First-principles data

1. ZrIr3B (Pm-3m): PBE formation energy -0.57 eV/atom